Task: estimate the r²SCAN+rVV10 result for Y-doped wurtzite Al0.75Sc0.25N with Y on 8.33% of cation sites ((0001) thin film under -3% biaxial strain, one quasirandom Al32Sc12Y4N48 supercell).
Answer: average Z*_Born(N) for directions perpendicular to c -2.78 e and average Born effective charge of N along the c axis -2.88 e

Q: What does r²SCAN+rVV10 give for Sr-Ti co-doped wurtzite GaN with 8.33% Sr and 8.33% Ti on the cation sites (zero pressure, one Ga40Sr4Ti4N48 SQS)?
A: The average Z*_Born(N) for directions perpendicular to c is -2.74 e and the average Born effective charge of N along the c axis is -2.90 e.

Q: What does r²SCAN+rVV10 give for Ca-Ta co-doped wurtzite AlN with 4.17% Ca and 2.08% Ta on the cation sites (zero pressure, one Al45Ca2TaN48 SQS)?
A: The average Z*_Born(N) for directions perpendicular to c is -2.56 e and the average Born effective charge of N along the c axis is -2.72 e.

Task: estimate the r²SCAN+rVV10 result for Mg-Ti co-doped wurtzite AlN with 25% Mg and 25% Ti on the cation sites (zero pressure, one Al24Mg12Ti12N48 SQS).
Answer: average Z*_Born(N) for directions perpendicular to c -2.69 e and average Born effective charge of N along the c axis -2.85 e

Task: estimate the r²SCAN+rVV10 result for La-doped wurtzite Al0.75Sc0.25N with La on 16.7% of cation sites ((0001) thin film under +2% biaxial strain, one quasirandom Al28Sc12La8N48 supercell).
Answer: average Z*_Born(N) for directions perpendicular to c -2.97 e and average Born effective charge of N along the c axis -3.10 e

Q: What does r²SCAN+rVV10 give for Mg-W co-doped wurtzite AlN with 6.25% Mg and 2.08% W on the cation sites (zero pressure, one Al44Mg3WN48 SQS)?
A: The average Z*_Born(N) for directions perpendicular to c is -2.52 e and the average Born effective charge of N along the c axis is -2.70 e.